First-principles data

PBEsol predicts that the band of the antisymmetric Si-H stretch of SiH2 bonded to C and Ge (one mode per cell) at the reacting site after the step SiH3CH3(g) → SiH2CH3* + H* (at neighbouring atoms of two dimers in one row (bare Ge and bare Ge)) on clean Si(001)-(2×1) surface (simulation cell of 2.4 nm²) (remark: not checked against measurements; the product may have lower forms; rough, from few k-points) has a per-cell infrared absorption intensity summed over x and y in the surface plane of 98 km/mol.

r2SCAN+rVV10 predicts that the band of the Mo-F stretch of F bonded to Mo (mixed with the bend of OH bonded to two Al; the lower in wavenumber of 2 such; one mode per cell) at the reacting site before the step O-H* + O-MoF5* → (O)2MoF4* + HF (earlier: MoF6 binds at O-H and loses F as HF) on hydroxylated (0001) surface of α-Al₂O₃ at a bridging OH coverage of 15.3 nm⁻² (simulation cell of 1.4 nm²) (remark: not checked against measurements; less sure, as it couples to atoms that were held) has an out-of-plane IR intensity per cell of 8.4 km/mol.

PBEsol predicts that the band of the C-H stretch of CH2 bonded to C and N (the highest in wavenumber of 3 such; 2 modes per cell) at the reacting site after the step Hf(NEtMe)4 → Hf(NEtMe)3* + NEtMe* on pristine (0001) face of beta-Si₃N₄ (simulation cell of 1.5 nm²) (remark: not checked against measurements; the product may have lower forms; rough, from few k-points) has a per-cell infrared absorption intensity summed over x and y in the surface plane of 45 km/mol.

PBEsol predicts that the band of the symmetric Mo-Cl stretch of Cl bonded to Mo (one mode per cell) at the reacting site before the step O-MoCl4* + H2O → O-MoCl3(OH)* + HCl (earlier: MoCl5 binds at O-H and loses Cl as HCl) on α-cristobalite SiO₂(101) surface with 4.9 single silanol groups per nm² (simulation cell of 1.6 nm²) (remark: not checked against measurements; less sure, as it couples to atoms that were held) has an out-of-plane IR intensity per cell of 22 km/mol.

PBEsol gives the band of the N-H stretch of weakly hydrogen-bonded NH bonded to Al and Si (one mode per cell) at the reacting site after the step N-H* + SiMe3(NMe2) → N-SiMe3* + HNMe2 on NH₂/H-terminated AlN(10-10) (one NH₂ on each surface Al, one H on each surface N) (simulation cell of 0.9 nm²) (remark: not checked against measurements; the product may have lower forms; rough, from few k-points) a per-cell infrared absorption intensity summed over x and y in the surface plane of 180 km/mol.

rev-vdW-DF2 predicts that the band of the bend of OH bonded to Hf (one mode per cell) at the reacting site after the step (O)2HfCl2* + H2O → (O)2HfCl(OH)* + HCl (earlier: HfCl4 binds at O-H and loses Cl as HCl, then the grafted group loses Cl as HCl to another O-H) on hydroxylated monoclinic HfO2(-111), with 2.3 terminal OH and 2.3 bridging OH per nm² (1.3 nm² cell) (remark: not checked against measurements; the product may have lower forms) has an out-of-plane IR intensity per cell of 14 km/mol.

rev-vdW-DF2 gives the band of the symmetric Mo-O stretch of O bonded to Mo (one mode per cell) at the reacting site after the step Ge-H* + MoO2Cl2 → Ge-MoO2Cl* + HCl on Ge(100)-(2×1), with one H on each dimer atom (1.3 nm² cell) (remark: not checked against measurements; the product may have lower forms) an out-of-plane IR intensity per cell of 58 km/mol.